DFT results

dissociation of adsorbed N₂ into 2 N adatoms on the Si-terminated NiSi₂(111) surface; rev-vdW-DF2 (remark: this method missed its lab check; the surface itself rearranges; a much lower path may exist); activation energy (Ea) relative to the adsorbed reactant state: 2.72 eV; apparent activation barrier, referenced to the gas-phase reactant: 2.62 eV
In₂O₃ (cubic, Ia-3) with a substitutional Sn content of 9.5×10²⁰/cm³ (3.12% of In lattice sites), ordered array of neutral impurities, 6 nearest-neighbor O, pure host's r2SCAN lattice, local symmetry -3, spin-orbit coupling neglected; r2SCAN (remark: the same calculation in HSE06 missed its lab check; another form is close in energy, and other methods may prefer it); increase in the optical gap ΔEg,opt (undoped host, rigid bands, equal electron density): 1.221 eV; electron optical mass (pristine host, rigid-band model, same carrier concentration): 0.389 m_0; unscreened plasma energy Ep for an equal density of conduction electrons in the frozen band structure of the undoped crystal: 1.84 eV
pristine TiN(100), reaction Mo(NtBu)2(NMe2)2 → Mo(NtBu)2(NMe2)* + NMe2* (Mo(NtBu)2(NMe2)2 = bis(tert-butylimido)bis(dimethylamido)molybdenum) at a full inhibitor layer of pyridine (bound by pyridine → C5H4N* + ½ H2; 4.5 per nm²), surface cell area 1.78 nm², p = 10 Pa; transition-state theory on rev-vdW-DF2//r2SCAN+rVV10 (remark: not checked against measurements; a structure isn't fully relaxed; from a constrained structure, not a true saddle; the final products' energy is unknown; with estimated vibrations); log10(r_net / s⁻¹) per site at 150 °C, competing reactions neglected: -50.8; log10(r_net / s⁻¹) per site at 250 °C, competing reactions neglected: -42.5; log10(r_net / s⁻¹) per site at 350 °C, competing reactions neglected: -36.8
2×1-reconstructed Si(100) with each dimer atom terminated by one H, reaction Si-H* + HfI4 → Si-HfI3* + HI (ligand exchange on a hydrogen-ended surface), 1.18 nm² supercell; RPBE//r2SCAN+rVV10 (remark: not checked against measurements); activation energy from the adsorbed state: 2.17 eV; saddle-point energy relative to the separated reactants: 2.54 eV; backward barrier from the adsorbed products: 0.26 eV; overall activation energy, largest rise from any state to a later one, with desorption included: 2.54 eV
gas-phase reaction Li(dmap) + H2O → Li(OH) + Hdmap, dmap: 1-dimethylamino-2-propoxo; PBE0-D3(BJ) (remark: not checked against measurements); heat of reaction at 298 K (ΔH, negative if exothermic): 47.6 kJ/mol; reaction entropy at a temperature of 298 K and a pressure of 1 bar: 13 J/(mol K)
CaF2-type CoSi₂; r2SCAN (remark: not checked against measurements); electron-phonon coupling constant λ: 0.388; electron–phonon transport coupling parameter: 0.373; logarithmic mean phonon energy, ω_log: 27.4 meV
reaction Cu(P(CH3)3)(acac)* + O* → Cu(CH3C(O)CHC(CH2)O)(P(CH3)3)* + OH* on Cu(111), acac: acetylacetonate; RPBE//rev-vdW-DF2 (remark: this method puts whole depositions too far uphill); reaction energy with each species adsorbed separately: 0.11 eV
amorphous InGaO_x (In/Ga = 3/1), O atom (bonded to 1 In and 2 Ga; 2.87 Å from the defect) at interstitial H (charge +1; as a hydroxyl; nearest metals In at 2.8 Å, Ga at 2.9 Å, In at 2.9 Å, In at 3.1 Å and In at 3.1 Å); HSE06 on r2SCAN geometries (remark: such values missed their lab check; a learned potential made the glass; includes a lasting rearrangement of the glass); ¹⁷O quadrupolar coupling constant C_Q: 5.90 MHz
VAl₃ (I4/mmm), Vac(V), D0₂₂ phase; r2SCAN; relaxation volume V_rel calculated with a supercell of 256 lattice sites: 0.5 Å³; shortest vacancy–Al distance: 2.57 angstrom
ordered Hf₀.₅Zr₀.₅O₂ (Pc), Al(Hf)–V(O), polar orthorhombic phase, Hf and Zr in alternate (001) planes, charge 0, spin 1/2, on the O site with 2 Hf and 2 Zr at a mean 2.19 Å, about C1 symmetry, nucleus: Zr with 6 O at 2.04 to 2.28 Å, 3.45 Å from the atom with the most spin; PBEsol on HSE06 geometries (remark: hardly checked against measurements for such a metal; much of the isotropic part may be the PAW potential's error; the isotropic part is numerically unsure by about 3 MHz; the orbital term is left out, and may be large; the isotropic part lacks core polarization); isotropic component of the ⁹¹Zr hyperfine tensor: -7.74 MHz
gaseous H2S, name: hydrogen sulfide; ωB97X-D3(BJ); net Hirshfeld charge on the S atom: -0.13 e; Hirshfeld partial charge on each hydrogen atom: 0.07 e
amorphous In-Ga-Zn oxide (In:Ga:Zn = 1:1:2), O atom (of a hydroxyl; neighbours Zn at 2.06 Å (which has 5 O), Zn at 2.12 Å (5 O), In at 2.20 Å (5 O); H at 0.995 Å; 1.0 Å from the defect) at interstitial H (charge -1; as a hydroxyl; nearest metals In at 2.5 Å, In at 2.6 Å, Zn at 2.6 Å, Zn at 2.8 Å and In at 2.9 Å); r2SCAN (remark: such values missed their lab check; a learned potential made the glass; metals trap two of the electrons, and in HSE06 such forms are almost never as stable as charge +1); ¹⁷O quadrupolar coupling constant C_Q: -4.50 MHz; EFG asymmetry parameter η: 0.74
Ta₂Si (I4/mcm), V(Ta); RPBE (remark: the same calculation in r2SCAN missed its lab check on diffusion in compounds); migration barrier in the basal plane: 2.83 eV; Q⊥c (formation plus migration), stoichiometric crystal at 300 °C: 5.31 eV; Em along c: 2.83 eV; c-axis diffusion activation energy Q, E_f + Em, stoichiometric composition at 300 °C: 5.31 eV
m-ZrO₂(1̄11) hydroxylated with 4.5 bridging OH nm⁻², reaction O-H* + butanal → O-(butanal·H)*, surface cell area 1.33 nm²; r2SCAN+rVV10 (remark: this method missed its lab check on barriers); ETS − E(separated reactants): -0.61 eV
amorphous Al₂O₃ layer contacted on both sides by Ru(0001), O atom (bonded to 4 Al at 1.91 to 1.98 Å; 4.7 Å into the amorphous Al2O3 from the electrode's outer plane) in a stack; r2SCAN ΔSCF (remark: atoms' shifts narrowly missed their lab check; one small model of the interface; the stack has a lower, rebuilt form; the oxide's binding energies are probably too high); O 1s core-level binding energy referenced to EF and calibrated against one experimental peak: 531.78 eV
V_O defect in the interface region of a-SiO₂ on a-InGaZnO₄, interface model 2, 6.6 Å into the a-InGaZnO₄ from interface 1; HISS (remark: one site in one model; shallow levels aren't counted; a nearby site is lower; a lower state of another sort isn't counted; a lower structure may be missing); stable charge state q at EF = EV (amorphous InGaZnO₄): 2 e; stable defect charge for the Fermi level at the bottom of the conduction band of amorphous InGaZnO₄: 0.00 e